Crystal  Space group  Method  Calculated band gap [eV]
orthorhombic BeZnS2  Pmc2_1, no. 26  SG4  3.12
tetragonal CaC2  P4_2/mnm, no. 136  LC-ωPBE  8.45